Computed values

According to DD-PBE0 on HSE06 geometries, a mercury-for-silicon substitution in zinc blende SiGe (an ordered alloy, charge +1, spin 3/2, about Td symmetry, nucleus: Hg with 4 Ge at 2.59 to 2.60 Å, part of the defect and with the most spin) (remark: the ground state is unsure; probably depends on the cell's size; sensitive to the k-mesh; the isotropic part lacks core polarization) has an isotropic ¹⁹⁹Hg hyperfine coupling a of -281 MHz and an axial ¹⁹⁹Hg hyperfine coupling b (A∥ = a + 2b) of 0.00 MHz.